First-principles data

PBE+D3 run on MgZnSn2O6 [R3], neutral interstitial Zn (Zn(i)), pure-element reservoirs, 40-atom supercell (remark: doubtful: it includes the strain energy of another functional's geometry) finished: formation enthalpy = 2.66 eV
LDA run on Ta2WMo2 [Fmmm], (010) surface, 6.8 Å film (remark: doubtful: it includes the strain energy of another functional's geometry) finished: specific surface energy = 3.40 J/m²
SevenNet-l3i5 (machine-learned potential) run on TiSi3O8 [P3m1] finished: enthalpy of formation = -2.83 eV per atom
PBEsol run on Cd4TeSe3 [P-43m] finished: average volume per atom = 29.7 Å³ per atom
PBE run on Ag2Cu2Al(11-20) surface [R3m], film 7.0 angstroms in thickness finished: E_vac − EF = 4.25 eV
PET-OMat-S (machine-learned potential) run on Ge6Si3C [Cm] finished: G_VRH = 55.10 GPa, aggregate Young's modulus Y (VRH) = 133.4 GPa, highest zone-center phonon frequency of the computed cell = 608.6 1/cm, mixing enthalpy with respect to Cm Ge3Si2 and Cm Ge3C2 = 48.06 meV/atom
r2SCAN run on In2TeSe [R3m], freestanding sheet, thickness 1 layer finished: theoretical E_gap = 1.55 eV
LDA run on LiYCu4 [F-43m], neutral Cu vacancy, 24-atom cell finished: density of states within about 0.4 eV of the Fermi energy = 0.514 states/eV per atom
PET-OMAD-S (machine-learned potential) run on Ga3AlN2P2 [P3m1], neutral N vacancy defect (VN) (next to 4 Ga), pure-element reservoirs, 32-atom supercell finished: formation enthalpy = 2.07 eV
PBE+D3(BJ) run on Sb4SeS5 [Cm] finished: enthalpy of formation = -0.33 eV per atom
r2SCAN run on Ba3Zr2O7 [I4/mmm], neutral O vacancy defect (VO) (site 2 of 3), simulation box of 24 atoms (remark: doubtful) finished: cell spin magnetic moment = 0.000 μB
PET-OMAD-S (machine-learned potential) run on In2GaP2Sb [P3m1] finished: G_VRH = 23.99 GPa, aggregate Young's modulus Y (VRH) = 63.08 GPa, C11 = 87.23 GPa, C12 = 42.35 GPa, C13 = 34.08 GPa, C33 = 117.7 GPa